First-principles data

Calculations on an adlayer of AlF on Mo(110) (1.12 nm² cell) with rev-vdW-DF2 yield a work function (14.3 per nm²) of 5.15 eV and a mean Bader charge per adsorbate (14.3 per nm²) of 0.45 e.
With r²SCAN, we obtain for P incorporated on the Si sublattice (P_{Si}) in zinc-blende SiGe (space group F-43m, #216) (an ordered alloy, charge +1) (remark: such values missed their lab check; metastable, as the same atoms form a lower defect; one k-point can split like atoms by about 0.3 eV) an initial-state Ge 2p binding-energy shift from the perfect crystal (mean over 4 atoms 2.4 Å from the defect's centre) of 0.78 eV.
With HSE06-D3(BJ)//r2SCAN+rVV10, we obtain for the reaction MoO2Cl2 → MoO2Cl* + Cl* (dissociative adsorption) on bare wurtzite ZnO(10-10) (1.34 nm² cell) (remark: r2SCAN+rVV10 missed its lab check on barriers; a lower path may exist) an activation barrier (from the adsorbed state) of 0.30 eV, a transition-state energy (relative to the separated reactants) of -2.34 eV and a reverse barrier of 0.76 eV.
Calculations on a single gas-phase pair of neutral K and Pd atoms (lowest electronic state found, classical scattering by the repulsive part of the potential, by centre-of-mass energy) with scalar-relativistic r2SCAN (remark: not checked against measurements) yield a momentum-transfer cross section (at 100 eV) of 3.89 Å², a momentum-transfer cross section (at 300 eV) of 2.42 Å², a momentum-transfer cross section (at 1000 eV) of 1.33 Å² and a momentum-transfer cross section (at 3000 eV) of 0.657 Å².
With RPBE on rescaled rev-vdW-DF2 geometries, we obtain for substitutional As at the Ni site 1.4 Å below the Al-terminated NiAl(100) surface (remark: the same calculation in rev-vdW-DF2 missed its lab check on pure metals; metastable, as the impurity lies over 1 eV lower away from the site) a segregation energy (from the like site 4.3 Å deep, negative if this site is favored) of -0.34 eV.
Calculations on an O atom (neighbours Ga at 1.86 Å (which has 4 O), Zn at 2.03 Å (5 O), In at 2.20 Å (6 O), In at 2.31 Å (6 O); 3.73 Å from the defect) at an O vacancy holding one H (charge +1; as H on metal; the missing O was bonded to 1 In, 2 Ga and 1 Zn; nearest metals Zn at 2.0 Å, Ga at 2.2 Å, In at 2.3 Å, Zn at 3.3 Å and Ga at 3.4 Å) in InGaZnO4 (amorphous) with LAK ΔSCF on r2SCAN geometries (remark: not checked against measurements; a learned potential made the glass; includes a lasting rearrangement of the glass; without the cell's charged background, about 0.2 eV higher per unit of positive charge) yield a core-level O 1s binding-energy shift (relative to its element's mean in the defect-free film) of 0.16 eV.
Calculations on a Cu interstitial defect (Cu_{i}) in α-aluminum(III) oxide (space group R-3c, #167) (in its lowest form at each charge) with r²SCAN (remark: the supercell may bias an open shell's anisotropy; not checked against measurements) yield a lowest principal value of the elastic dipole (positive if it expands the crystal) (charge +2, Fermi level at the valence band top) of 6.8 eV, a middle principal value of the elastic dipole (positive if it expands the crystal) (charge +2, Fermi level at the valence band top) of 10.7 eV and a highest principal value of the elastic dipole (positive if it expands the crystal) (charge +2, Fermi level at the valence band top) of 38.8 eV.
Calculations on hcp Ru(0001) / 12.3 S atoms nm⁻² / hcp Ru(0001) (listed from the bottom up, close-packed rows parallel) with PBEsol (remark: the same calculation in r2SCAN missed its lab check; an idealized interface) yield a work of separation (at the weakest cut) of 0.99 J/m².